First-principles data

When GaB4As3Sb2 (space group R3m, No. 160) is calculated with r2SCAN, the mass per unit volume is 5.359 g cm⁻³, the average distance from each atom to its closest neighbor is 2.157 Å, the lattice parameter a is 3.413 Å, the length of lattice vector c is 53.55 Å and the ⟨d⟩ from the B site to its 4 NNs is 2.126 Å. We ran HSE06 on CsCoO2 (space group P4/nmm, No. 129) (remark: not the ground state) and found that its mass per unit volume is 5.110 g cm⁻³, its average distance from each atom to its closest neighbor is 2.091 Å, its lattice parameter a is 3.894 Å, its length of lattice vector c is 9.597 Å and its ⟨d⟩ from the Cs site to its 5 NNs is 3.027 Å.